{"compound": "SiO2(101) (α-cristobalite, single SiOH: 4.9 nm⁻²)", "system": "C atom (in C12H15Hf; bonded to H, 2 C and Hf; one of 8 alike) of the adsorbed product of the step O-Hf(MeCp)2(OMe)* → O-HfH(MeCp)2* + H2C=O (earlier: Hf(MeCp)2Me(OMe) binds at O-H and loses Me as CH4), coverage 0.61 × 10¹⁴ cm⁻²", "method": "r²SCAN on r²SCAN+rVV10 geometries", "remark": "the product may have lower forms", "Bader charge of C (ground state) [e]": -0.04, "Bader charge of C (with the core hole, counting its charge) [e]": -1.27, "adsorbate's gain of Bader electrons with the core hole (which overstates the charge transfer)": 0.09, "range of the initial-state C 1s shifts over the like atoms (highest less lowest) [eV]": 0.35}
{"compound": "isolated neutral Li–Ca atom pair", "system": "lowest electronic state found, unrestricted calculation", "method": "scalar-relativistic MP2", "remark": "unlike r2SCAN's", "net number of unpaired spins (1.6 Å apart)": 1}
{"compound": "the gas-phase reaction ZnCl → Zn + Cl", "method": "ωB97M(2)//PBE0-D3(BJ)", "bond dissociation enthalpy at 298 K [kJ/mol]": 210.1}
{"compound": "a-InGaZnO4 (low density, 5.53 g/cc)", "system": "O atom (bonded to 2 In and 1 Zn; 1.90 Å from the defect) at an O vacancy holding two H (charge 0; as two H on metals; the missing O was bonded to 4 In; nearest metals In at 2.1 Å, In at 2.3 Å, In at 2.3 Å, In at 2.5 Å and Zn at 3.5 Å)", "method": "r2SCAN", "remark": "not checked against measurements; a learned potential made the glass; the structure isn't a minimum in HSE06; with the core hole its sign may differ", "initial-state O 1s binding-energy shift (relative to its element's mean in the defect-free film) [eV]": -0.40, "initial-state O 1s binding-energy shift (relative to the same atom without the defect) [eV]": 0.00}
{"compound": "the aqueous cleavage of the Si-O bond of Si(OSiH3)2(OH)-OSiH3 (a cluster model of SiO2) by HF2⁻", "system": "3 further explicit waters, etchant at 1 mol/L, associative path", "method": "ωB97M-V/C-PCM//B3LYP-D4", "remark": "this method missed its lab check", "Gibbs energy barrier at 25 °C (largest rise from the reactants or any minimum reached first) [kJ/mol]": 48.1, "log10 of the Eyring rate per bond in s⁻¹ (25 °C, 1 mol/L of etchant)": 4.4}
{"compound": "glassy Si4O5N2", "system": "one triplet O2 molecule, most stable site in a single supercell, center 2.69 Å from the nearest unperturbed host atom, shortest guest–host distance d(O–O) = 2.77 Å", "method": "r²SCAN on r²SCAN+rVV10 geometries", "remark": "not checked against measurements; a learned potential made the glass; the search can miss sites where the gas takes an electron or reacts", "solution energy (from the free gas, negative if bound) [eV]": 0.03}
{"compound": "monoclinic HfO2", "system": "Y_Hf defect, charge 0, spin 1/2, about C1 symmetry, nucleus: O with 3 Hf at 2.04 to 2.16 Å, 2.74 Å from the atom with the most spin", "method": "HSE06", "remark": "a lower, rearranged state exists", "principal ¹⁷O hyperfine value (smallest in size) [MHz]": 0.15, "principal ¹⁷O hyperfine value (middle in size) [MHz]": -0.21, "principal ¹⁷O hyperfine value (largest in size) [MHz]": -32.8, "core-polarization part of the isotropic ¹⁷O hyperfine coupling [MHz]": 9.20}
{"compound": "an O vacancy in amorphous In-Ga-Zn oxide (In:Ga:Zn = 3:1:1)", "system": "168-atom sample no. 4, Fermi level at the conduction band minimum, against ½O2", "method": "HSE06", "remark": "a learned potential made the glass; not checked against measurements; the highest saddle's energy is only estimated", "lowest formation energy plus long-range migration barrier (charge +2) [eV]": 3.02}
{"compound": "amorphous SiN:H containing 20 at.% hydrogen (modeled as Si44N62H26)", "system": "reaction Si-N + HBr → Si-Br + H-N of one molecule with one Si-N bond, one reaction site selected for a low transition state, bond length 1.74 Å, 4 N on the attacked Si, 1 H and 2 Si on the leaving N, angles to that bond at N of 115° and 124°", "method": "rev-vdW-DF2 on r²SCAN+rVV10 geometries", "remark": "the same calculation in r2SCAN+rVV10 missed its lab check on reaction energies; the glass is a bond-switching model; the molecule falls apart with no barrier; the attacked bond doesn't fully break; includes a lasting rearrangement of the glass", "reaction energy (from the free gas and the empty glass, negative if favourable) [eV]": -0.42}
{"compound": "amorphous In-Ga-Zn-O (In:Ga:Zn = 1:1:2)", "system": "O atom (bonded to 1 In, 1 Ga and 1 Zn at 1.91 to 2.17 Å), defect-free, melt-quenched sample 4", "method": "r2SCAN", "remark": "such values missed their lab check; a learned potential made the glass; the sign means little, as η is near 1", "quadrupole coupling C_Q of ¹⁷O [MHz]": -2.14, "field-gradient asymmetry η": 0.90}
{"compound": "gas-phase dissociative ionization e⁻ + 1-C4F8 → CF3CFCFCF2⁺ + F + 2 e⁻", "system": "parent molecule: octafluoro-1-butene", "method": "ωB97M-V//ωB97X-D3(BJ)", "thermochemical threshold energy at 0 K [eV]": 12.88}
{"compound": "Si0.5Ge0.5(100)-(2×1):Cl (1 Cl per dimer atom)", "system": "reaction Cl* + Si2H6 → H* + SiH2(SiH3)Cl, 1.22 nm² surface unit cell", "method": "optB88-vdW//r²SCAN+rVV10", "remark": "r2SCAN+rVV10 missed its lab check on barriers; a lower path may exist; a lower, reacted state exists; one random arrangement of the alloy", "activation barrier (from the adsorbed state) [eV]": 1.35}
{"compound": "antifluorite Ir2P", "method": "r²SCAN+rVV10//rev-vdW-DF2", "remark": "not checked against measurements", "harmonic enthalpy of formation at 298 K (from solid Ir and black phosphorus) [eV/atom]": -0.459}
{"compound": "H-covered Si(110) surface, apart from the reacting sites", "system": "reaction NH3(g) → NH2* + H* (dissociative adsorption) at two bonded surface atoms (bare Si and bare Si), surface cell area 1.25 nm²", "method": "transition-state theory on RPBE//r²SCAN+rVV10", "remark": "r2SCAN+rVV10 missed its lab check on barriers", "log10 of the rate constant of crossing the barrier in s⁻¹ (from the adsorbed state, 800 °C)": 9.1, "log10 of the rate constant of crossing the barrier in s⁻¹ (from the adsorbed state, 1000 °C)": 9.7}
{"compound": "β-Si3N4", "system": "Pt_i defect, charge 0, atom: Si with 4 N at 1.74 to 1.77 Å, 2.7 Å from the defect", "method": "r2SCAN", "Bader charge of Si (ground state) [e]": 3.05, "change in the Bader charge of Si (from the perfect crystal) [e]": -0.03}
{"compound": "polar Pca2₁ ZrO2 containing Al on 6.25% of cation sites together with compensating O-site vacancies on 1.56% of O sites", "system": "(001)-oriented film at -1% biaxial strain, single Zr30Al2O63 special quasirandom structure, lowest unconstrained polarization-switching path found for 32 formula units", "method": "PBEsol", "remark": "not checked against measurements", "switching barrier [meV per formula unit]": 36.3}
{"compound": "interstitial oxygen in amorphous indium zinc oxide (In:Zn = 1:1)", "system": "at a site where it rests at charge 0 as a peroxide ion, with O bonded to Zn at 1.98 Å, Zn at 2.10 Å, In at 2.62 Å, and O bonded to Zn at 2.03 Å, In at 2.11 Å", "method": "HSE06", "remark": "a learned potential made the glass; not checked against measurements, and a related check on crystals missed; one site in one model", "transition level above valence band (0/-2) [eV]": 1.38}
{"compound": "free-standing HfO2 slab (parent phase: monoclinic P21/c, orientation: (-111), cation layers: 6)", "system": "bare, doped with 1 Al for Hf and 1 interstitial H per 44 Å² cell, dopants in the outermost cation layer", "method": "PBEsol on r²SCAN+rVV10 geometries", "remark": "not checked against measurements", "solution energy (taking up corundum and H2O and giving off monoclinic HfO2) [eV per Al]": -0.161, "change on doping in the vacuum-level step (face near the dopants minus far face) [eV]": -0.29}
{"compound": "Mo", "space_group": "Im-3m", "system": "O migration by the interstitial mechanism", "method": "RPBE on rescaled r²SCAN geometries", "remark": "the same calculation in r2SCAN missed its lab check on diffusivities; in at least one functional the barrier is too small to resolve", "migration barrier for diffusion in three dimensions (without zero-point energy) [eV]": -0.05, "migration barrier for diffusion in three dimensions (with zero-point energy from r2SCAN) [eV]": -0.02}
{"compound": "CsAuCl3", "space_group": "Pm-3m", "system": "r²SCAN geometry", "method": "LAK + Boltzmann transport with a constant mean free path", "remark": "not checked against measurements; without dispersion, so weakly bound layers or chains may lie too far apart", "transverse orbital magnetoresistance Δρ/ρ (averaged over three axes, with field times mean free path at 100 T nm) [%]": 0.47, "transverse orbital magnetoresistance Δρ/ρ (averaged over three axes, with field times mean free path at 1000 T nm) [%]": 21, "longitudinal orbital magnetoresistance Δρ/ρ (averaged over three axes, with field times mean free path at 100 T nm) [%]": 0.17, "longitudinal orbital magnetoresistance Δρ/ρ (averaged over three axes, with field times mean free path at 1000 T nm) [%]": 2.9}
{"compound": "amorphous In-Ga-Zn oxide (In:Ga:Zn = 1:3:6)", "system": "O atom (bonded to 2 Ga and 1 Zn at 1.86 to 2.05 Å), defect-free, quenched sample 3", "method": "HSE06 on r²SCAN geometries", "remark": "such values missed their lab check; a learned potential made the glass", "quadrupole coupling C_Q of ¹⁷O [MHz]": -5.09}
{"compound": "α-Al2O3", "system": "Be_Al defect, charge state +3, Be relaxed off-center", "method": "PBEsol", "on-site force constant of Be (softest direction) [eV/Å²]": 12.1, "on-site force constant of Be (intermediate direction) [eV/Å²]": 15.2, "on-site force constant of Be (stiffest direction) [eV/Å²]": 25.6}
{"compound": "an isolated pair of neutral Pd and Pt atoms", "system": "lowest electronic state found, relative to the separate atoms", "method": "scalar-relativistic PBE0", "remark": "not checked against measurements; lacks spin-orbit coupling, which matters here", "interaction energy (1.8 Å apart) [eV]": 4.248, "interaction energy (2 Å apart) [eV]": -0.138, "interaction energy (2.2 Å apart) [eV]": -1.525}
{"compound": "the aqueous cleavage of the Si-O bond of Si(OH)F2-OSiH3 (a cluster model of SiO2) by F⁻ with NH4⁺", "system": "3 further explicit waters, etchant at 1 mol/L, its parts already together, associative path", "method": "ωB97M-V/C-PCM//B3LYP-D4", "remark": "this method missed its lab check; the vibrations don't confirm a saddle", "Gibbs energy of the fourth transition state relative to the separated reactants (Si-O breaks, 25 °C) [kJ/mol]": 30.1}